DFT results

r²SCAN run on Ba₂O(OH)₂ (space group No. 12) finished: H quadrupolar coupling constant C_Q (absolute value) = 0.200 MHz, highest zero-field quadrupole resonance frequency of the H nuclei = 0.151 MHz
r²SCAN run on Ta₃NiAl₂N (space group No. 227) finished: Ni quadrupolar coupling constant C_Q (absolute value) = 4.62 MHz, highest zero-field quadrupole resonance frequency of the Ni nuclei = 2.31 MHz, electric field gradient V_zz at Al = 0.32 ×10²¹ V/m², η_Q(Al) = 0.00, Al quadrupolar coupling constant C_Q (absolute value) = 1.14 MHz, highest zero-field quadrupole resonance frequency of the Al nuclei = 0.342 MHz
r²SCAN run on CaLaIr₂Al (space group No. 44) finished: La quadrupolar coupling constant C_Q (absolute value) = 60.4 MHz, highest zero-field quadrupole resonance frequency of the La nuclei = 12.7 MHz, electric field gradient V_zz at Al = 4.84 ×10²¹ V/m², η_Q(Al) = 0.41, Al quadrupolar coupling constant C_Q (absolute value) = 17.2 MHz, highest zero-field quadrupole resonance frequency of the Al nuclei = 4.99 MHz
r²SCAN run on Y₆CuAl₂ (space group No. 136) finished: Al quadrupolar coupling constant C_Q (absolute value) = 2.17 MHz, highest zero-field quadrupole resonance frequency of the Al nuclei = 0.649 MHz
r²SCAN run on LaMgGa₄ (space group No. 191) finished: Mg quadrupolar coupling constant C_Q (absolute value) = 2.26 MHz, highest zero-field quadrupole resonance frequency of the Mg nuclei = 0.677 MHz, electric field gradient V_zz at Ga = 2.19 ×10²¹ V/m², η_Q(Ga) = 0.00, Ga quadrupolar coupling constant C_Q (absolute value) = 9.06 MHz, highest zero-field quadrupole resonance frequency of the Ga nuclei = 4.53 MHz
r²SCAN run on LaAlH6 (space group R-3m) finished: Al quadrupolar coupling constant C_Q (absolute value) = 6.93 MHz, highest zero-field quadrupole resonance frequency of the Al nuclei = 2.08 MHz, electric field gradient V_zz at H = 0.69 ×10²¹ V/m², η_Q(H) = 0.67, H quadrupolar coupling constant C_Q (absolute value) = 0.048 MHz, highest zero-field quadrupole resonance frequency of the H nuclei = 0.044 MHz
r²SCAN run on NiPt6Ge (space group Fmmm) finished: Ge quadrupolar coupling constant C_Q (absolute value) = 13.4 MHz, highest zero-field quadrupole resonance frequency of the Ge nuclei = 2.18 MHz
r²SCAN+rVV10 run on BaGa₂Se₂S₂ (space group No. 66) finished: S quadrupolar coupling constant C_Q (absolute value) = 15.9 MHz, highest zero-field quadrupole resonance frequency of the S nuclei = 8.18 MHz
r²SCAN run on Cu2CoSn3S8 (space group R-3m) finished: Co quadrupolar coupling constant C_Q (absolute value) = 6.81 MHz, highest zero-field quadrupole resonance frequency of the Co nuclei = 1.46 MHz, electric field gradient V_zz at Sn = -3.78 ×10²¹ V/m², η_Q(Sn) = 1
r²SCAN run on Ti4PdSi (space group P4/mcc) finished: Pd quadrupolar coupling constant C_Q (absolute value) = 139 MHz, highest zero-field quadrupole resonance frequency of the Pd nuclei = 41.6 MHz, electric field gradient V_zz at Si = 4.32 ×10²¹ V/m², η_Q(Si) = 0.00
r²SCAN run on Ba₄SrIn (space group No. 123) finished: In quadrupolar coupling constant C_Q (absolute value) = 116 MHz, highest zero-field quadrupole resonance frequency of the In nuclei = 19.4 MHz
r²SCAN+U run on CrTiMoO6 (space group P42nm) finished: Ti quadrupolar coupling constant C_Q (absolute value) = 14.6 MHz, highest zero-field quadrupole resonance frequency of the Ti nuclei = 3.07 MHz, electric field gradient V_zz at Mo = 7.13 ×10²¹ V/m², η_Q(Mo) = 0.68, Mo quadrupolar coupling constant C_Q (absolute value) = 3.79 MHz, highest zero-field quadrupole resonance frequency of the Mo nuclei = 1.06 MHz
r²SCAN run on Na₂Ba₂UO₂S₄ (space group No. 2) finished: O quadrupolar coupling constant C_Q (absolute value) = 0.668 MHz, highest zero-field quadrupole resonance frequency of the O nuclei = 0.182 MHz
r²SCAN run on LiAlSe₂ (space group No. 33) finished: Al quadrupolar coupling constant C_Q (absolute value) = 0.650 MHz, highest zero-field quadrupole resonance frequency of the Al nuclei = 0.194 MHz
r²SCAN+rVV10 run on C₄₀H₁₆Br₂N₈O₂ (space group No. 5) finished: Br quadrupolar coupling constant C_Q (absolute value) = 547 MHz, highest zero-field quadrupole resonance frequency of the Br nuclei = 274 MHz
r²SCAN run on LaScTiIr2 (space group I-4m2) finished: Sc quadrupolar coupling constant C_Q (absolute value) = 15.6 MHz, highest zero-field quadrupole resonance frequency of the Sc nuclei = 3.34 MHz, electric field gradient V_zz at Ti = 1.91 ×10²¹ V/m², η_Q(Ti) = 0.00, Ti quadrupolar coupling constant C_Q (absolute value) = 11.4 MHz, highest zero-field quadrupole resonance frequency of the Ti nuclei = 2.44 MHz